HSE12s predicts that tetragonal CuRuLaB2 in I-4m2 has a lowest zone-center optical phonon frequency (negative if imaginary) of 93.76 cm⁻¹.